Calculated properties

V/NiSi(010) (single adatom, clean surface, Pnma setting with b shortest) / r2SCAN+rVV10 (remark: probably depends on the cell's size; functionals disagree on its spin; the thin slab distorts; the surface is metastable, as it has a lower form) / shortest distance to an Si atom at the transition state of the lowest-barrier hop: 2.37 Å / perpendicular height at the transition state for the most favourable hop, referenced to the clean surface's highest atom: 1.47 Å / QTAIM (Bader) charge at the saddle point of the lowest-barrier hop: 0.75 e / magnitude of the adatom's Hirshfeld spin moment at the transition state of the lowest-barrier hop: 3.01 μ_B